SrTiNb2O8 (space group C2/m) / DFT (PBEsol) (remark: doubtful) / m$_{h}$* (harmonic average over directions) 1.857 m₀
HfTe$_{2}$ (space group R$\bar{3}$m) / SCAN+rVV10 / N(E) within ~0.2 eV of E$_{F}$ 0.211 states/eV per atom
MnGaAl (space group P42/mmc) / SevenNet-l3i5 (machine-learned potential) / elastic tensor component C$_{44}$ 47.33 GPa / Voigt-Reuss-Hill Poisson ratio ν$_{VRH}$ 0.277 / polycrystalline longitudinal sound velocity 5.727 km s⁻¹ / polycrystalline shear wave velocity 3.183 km s⁻¹ / Debye characteristic temperature from elastic data 419.4 K
tetragonal GeO$_{2}$ / SOGGA (remark: without LO-TO splitting) / maximum zone-center phonon frequency (no LO-TO splitting) 822 cm^-1 [experiment: highest zone-centre phonon = 870 cm⁻¹ (rutile, single crystal, B2g, Raman)]
Lu3GeS2 (space group P-3m1) / DFT (r2SCAN) / D$_{calc}$ 8.714 g/cm³ / mean nearest-neighbour distance 2.730 Å / unit-cell parameter a 3.923 Å / c-axis length 9.461 Å / mean distance between the lutetium site and the 6 closest atoms 2.760 Å
NbTa$_{2}$SiC$_{4}$ (space group P3m1) / PBEsol+DMFT / largest persistent d-electron local moment in the paramagnet 0.106 Bohr magnetons / largest instantaneous d-shell magnetic moment 1.648 Bohr magnetons / quasiparticle mass enhancement factor m*/m$_{b}$ 1.022
Au3SnBiSb (space group Cmcm) / hybrid DFT (HSE06) / N(E) within ~0.4 eV of E$_{F}$ 0.388 states/eV per atom / frequency of the highest optical mode at Γ in the computed cell 143.4 cm^-1
MoCo3 (space group Pm-3m) / PBEsol+SOC / calculated band gap 0.0 eV